r2SCAN+rVV10 run on (001)-oriented polar orthorhombic Hf0.5Zr0.5O2 (space group Pca2_1) between short-circuited (110)-oriented tungsten electrodes, 8 cation planes thick, ordered alloy, bcc W strained to fit the film, abrupt single-domain model, polarization counted from cubic fluorite, with Mg in place of all the outermost cations and 1 O removed for each outermost cation at its top interface, polarized toward the top interface (remark: not checked against measurements; the film became distorted at an interface) finished: out-of-plane zero-field polarization of the structure at the film center, relative to cubic fluorite = 61.2 μC cm⁻², mid-film electric displacement = 63.1 μC cm⁻², strain normal to the interface at the film's mid-thickness, taking bulk with the same in-plane lattice as zero = -0.2 %, average out-of-plane polar cation–anion displacement in the bulk = 0.29 Å
r2SCAN+rVV10 run on shorted Pt(111)/w-Al0.67Sc0.33N(0001)/W(110) stack, listed bottom/film/top, 8 cation planes thick, ordered alloy with zigzag chains of the rarer cation, fcc Pt and bcc W strained to fit the film, abrupt single-domain model, polarized away from the top interface (remark: not checked against measurements; an electrode reconstructed) finished: zero-field OOP polarization of the mid-film geometry (layered-hexagonal ref.) = 112.6 μC cm⁻², mid-film electric displacement = 116.1 μC cm⁻², strain normal to the interface at the film's mid-thickness, taking bulk with the same in-plane lattice as zero = 0.7 %
r2SCAN+rVV10 run on a shorted capacitor of wurtzite Ga0.67Sc0.33N (0001) between Al-ended RhAl(001) electrodes, 8 cation planes thick, ordered alloy with zigzag chains of the rarer cation, CsCl-type RhAl strained to fit the film, abrupt single-domain model (remark: not checked against measurements) finished: zero-field OOP polarization of the mid-film geometry (layered-hexagonal ref.) = 120.2 μC cm⁻², mid-film electric displacement = 124.0 μC cm⁻², strain normal to the interface at the film's mid-thickness, taking bulk with the same in-plane lattice as zero = 0.5 %, average out-of-plane polar cation–anion displacement in the bulk = 0.58 Å
r2SCAN+rVV10 run on wurtzite-type Al0.86B0.14N(0001) capacitor with Si-terminated CoSi2(111) electrodes at zero bias, 8 cation planes, ordered alloy with zigzag chains of the minority cation, fluorite-type CoSi2 strained to the film, abrupt single-domain model (remark: not checked against measurements; the electrode is strained by up to 7.1%; an electrode reconstructed) finished: zero-field OOP polarization of the mid-film geometry (layered-hexagonal ref.) = 139.3 μC cm⁻², mid-film electric displacement = 140.0 μC cm⁻², strain normal to the interface at the film's mid-thickness, taking bulk with the same in-plane lattice as zero = 0.1 %
r2SCAN+rVV10 run on a shorted capacitor of polar (Pca21) ZrO2 (111) between Pd(111) electrodes, 6 cation planes thick, fcc Pd strained to fit the film, abrupt single-domain model, polarization counted from cubic fluorite (remark: not checked against measurements) finished: out-of-plane zero-field polarization of the structure at the film center, relative to cubic fluorite = 30.1 μC cm⁻², mid-film electric displacement = 29.6 μC cm⁻², strain normal to the interface at the film's mid-thickness, taking bulk with the same in-plane lattice as zero = 0.0 %, average out-of-plane polar cation–anion displacement in the bulk = 0.17 Å
r2SCAN+rVV10 run on ferroelectric orthorhombic (Pca2_1) HfO2(111) sandwiched between short-circuited V(111) electrodes, abrupt single-domain model, 6 cation planes across the film, bcc V lattice-matched to the film by strain, cubic fluorite as the polarization reference (remark: not checked against measurements; an electrode reconstructed) finished: out-of-plane zero-field polarization of the structure at the film center, relative to cubic fluorite = 33.3 μC cm⁻², mid-film electric displacement = 33.9 μC cm⁻², strain normal to the interface at the film's mid-thickness, taking bulk with the same in-plane lattice as zero = 0.2 %
r2SCAN+rVV10 run on a shorted capacitor of wurtzite Al0.67Sc0.33N (0001) between Pd(110) electrodes, 8 cation planes thick, ordered alloy with zigzag chains of the rarer cation, fcc Pd strained to fit the film, abrupt single-domain model (remark: not checked against measurements; the electrode is strained by up to 5.6%; an electrode reconstructed) finished: zero-field OOP polarization of the mid-film geometry (layered-hexagonal ref.) = 100.2 μC cm⁻², mid-film electric displacement = 97.9 μC cm⁻², strain normal to the interface at the film's mid-thickness, taking bulk with the same in-plane lattice as zero = -0.5 %
r2SCAN+rVV10 run on (111)-oriented polar orthorhombic ZrO2 (space group Pca2_1) between short-circuited (0001)-oriented ruthenium electrodes, 6 cation planes thick, hcp Ru strained to fit the film, abrupt single-domain model, polarization counted from cubic fluorite, with 1/2 H added for each outermost cation at its top interface, polarized away from the top interface (remark: not checked against measurements) finished: out-of-plane zero-field polarization of the structure at the film center, relative to cubic fluorite = 34.4 μC cm⁻², mid-film electric displacement = 34.8 μC cm⁻², strain normal to the interface at the film's mid-thickness, taking bulk with the same in-plane lattice as zero = 0.0 %, average out-of-plane polar cation–anion displacement in the bulk = 0.17 Å
r2SCAN+rVV10 run on wurtzite Al0.67Sc0.33N(0001) capacitor with short-circuited Pt(111) electrodes, 8 cation planes thick, ordered alloy (minority cations in zigzag chains), epitaxially strained fcc Pt, ideally abrupt interfaces, single polar domain, Ta as the top electrode's first atomic plane, P up, toward the top interface (remark: not checked against measurements; an electrode reconstructed) finished: zero-field OOP polarization of the mid-film geometry (layered-hexagonal ref.) = 106.1 μC cm⁻², mid-film electric displacement = 105.9 μC cm⁻², strain normal to the interface at the film's mid-thickness, taking bulk with the same in-plane lattice as zero = 0.0 %
r2SCAN+rVV10 run on a shorted capacitor of tetragonal (P4mm) KNbO3 (001) between LaO-ended LaNiO3(001) electrodes, 17 cation planes thick, ending in NbO2, cubic perovskite LaNiO3 strained to fit the film, started as one domain, polarity named as it started (remark: not checked against measurements; the film split into two opposed domains, so its polarization and field are only means; carriers spilled into the film in r2SCAN+rVV10, so barriers and fields reflect a pinned band edge, not the interface) finished: zero-field polarization along the film normal for the mid-film geometry = 15.4 μC cm⁻²
r2SCAN+rVV10 run on ferroelectric orthorhombic (Pca2_1) Hf0.5Zr0.5O2(111) sandwiched between short-circuited Pt(111) electrodes, 6 cation planes thick, ordered alloy, fcc Pt strained to fit the film, abrupt single-domain model, polarization counted from cubic fluorite, with 1/2 N added for each outermost cation at its top interface, polarized away from the top interface (remark: not checked against measurements; an electrode reconstructed) finished: out-of-plane zero-field polarization of the structure at the film center, relative to cubic fluorite = 26.2 μC cm⁻², mid-film electric displacement = 24.9 μC cm⁻², strain normal to the interface at the film's mid-thickness, taking bulk with the same in-plane lattice as zero = 0.1 %
r2SCAN+rVV10 run on (001)-oriented polar orthorhombic Hf0.5Zr0.5O2 (space group Pca2_1) between short-circuited (110)-oriented molybdenum electrodes, 8 cation planes thick, ordered alloy, bcc Mo strained to fit the film, abrupt single-domain model, polarization counted from cubic fluorite, with Hf in place of all the outermost cations at its top interface, polarized toward the top interface (remark: not checked against measurements) finished: out-of-plane zero-field polarization of the structure at the film center, relative to cubic fluorite = 54.1 μC cm⁻², mid-film electric displacement = 53.9 μC cm⁻², strain normal to the interface at the film's mid-thickness, taking bulk with the same in-plane lattice as zero = 0.0 %, average out-of-plane polar cation–anion displacement in the bulk = 0.29 Å
r2SCAN+rVV10 run on (001)-oriented polar orthorhombic HfO2 (space group Pca2_1) between short-circuited (110)-oriented tungsten electrodes, 8 cation planes thick, bcc W strained to fit the film, abrupt single-domain model, polarization counted from cubic fluorite, with 1/2 O added and 1/2 H added for each outermost cation at its top interface, polarized toward the top interface (remark: not checked against measurements) finished: out-of-plane zero-field polarization of the structure at the film center, relative to cubic fluorite = 56.5 μC cm⁻², mid-film electric displacement = 57.1 μC cm⁻², strain normal to the interface at the film's mid-thickness, taking bulk with the same in-plane lattice as zero = -0.1 %, average out-of-plane polar cation–anion displacement in the bulk = 0.29 Å
r2SCAN+rVV10 run on a shorted capacitor of polar (Pca21) Hf0.5Zr0.5O2 (111) between Ru(0001) electrodes, 6 cation planes thick, ordered alloy, hcp Ru strained to fit the film, abrupt single-domain model, polarization counted from cubic fluorite, with W in place of the metal of the electrode's first plane at its top interface, polarized away from the top interface (remark: not checked against measurements) finished: out-of-plane zero-field polarization of the structure at the film center, relative to cubic fluorite = 36.9 μC cm⁻², mid-film electric displacement = 38.4 μC cm⁻², strain normal to the interface at the film's mid-thickness, taking bulk with the same in-plane lattice as zero = -0.1 %, average out-of-plane polar cation–anion displacement in the bulk = 0.17 Å
r2SCAN+rVV10 run on ferroelectric o-phase (Pca21) Hf0.5Zr0.5O2 (001) layer between two grounded Ta-terminated TaN (111) contacts, 8 cation planes thick, ordered alloy, rock-salt TaN strained to fit the film, abrupt single-domain model, polarization counted from cubic fluorite, with 1 O added for each outermost cation at its top interface, polarized away from the top interface (remark: not checked against measurements) finished: out-of-plane zero-field polarization of the structure at the film center, relative to cubic fluorite = 62.5 μC cm⁻², mid-film electric displacement = 64.9 μC cm⁻², strain normal to the interface at the film's mid-thickness, taking bulk with the same in-plane lattice as zero = -0.4 %, average out-of-plane polar cation–anion displacement in the bulk = 0.29 Å
r2SCAN+rVV10 run on (001)-oriented polar orthorhombic ZrO2 (space group Pca2_1) between short-circuited (110)-oriented molybdenum electrodes, 8 cation planes thick, bcc Mo strained to fit the film, abrupt single-domain model, polarization counted from cubic fluorite, with 1/2 N added for each outermost cation at its top interface, polarized away from the top interface (remark: not checked against measurements) finished: out-of-plane zero-field polarization of the structure at the film center, relative to cubic fluorite = 52.4 μC cm⁻², mid-film electric displacement = 52.2 μC cm⁻², strain normal to the interface at the film's mid-thickness, taking bulk with the same in-plane lattice as zero = 0.0 %, average out-of-plane polar cation–anion displacement in the bulk = 0.29 Å